{"formula": "dissociative electron attachment to gas-phase ZrF₂(NH₂) yielding ZrF(NH₂)⁻ + F", "xc": "CCSD(T)//ωB97X-D3(BJ)", "remark": "not checked against measurements", "thermochemical threshold E_th(0 K) [eV]": 6.14}